Crystal, Case, Functional, Remark, Net Ir growth per cycle (100 °C) [atoms/nm²]
"thermal atomic layer deposition of Ir by sequential exposure of Ir(111) to (η⁵-C₅H₄Et)Ir(η⁴-1,5-C₈H₁₂) and N₂H₄", "doses: 10 Pa for 2 s then 100 Pa for 10 s, with 5 s purges, cod: 1,5-cyclooctadiene", a mean-field microkinetic model on rev-vdW-DF2 (worse than guessing on published processes), "this model missed its lab check; the model has no sink for the precursor's carbon, so any that stays limits growth; no growth of Ir; that may be false, as this functional puts deposition too far uphill", 0.00